crystal & space group & system & theory & result \\
\hline
Mg2SrN2 & P-3m1 & -1.6% uniaxial strain along [11-20] & GGA-PBEsol & energy relative to the unstrained structure 2.018 meV per atom; tension-positive uniaxial stress -2.789 GPa \\
KLiSe & P4/nmm & +1.5% biaxial strain in the (110) plane, other dimensions held & AM05 & energy relative to the unstrained structure 1.659 meV per atom; mean in-plane stress σ∥ (positive = tensile) 0.803 GPa \\